First-principles data

## Li2CoO2 (space group P-3m1)
r2SCAN results
formation energy: -1.6 eV per atom

## K3IrO4 (potassium iridium oxide) (space group I4/mmm)
r2SCAN results
average volume per atom: 18 A^3/atom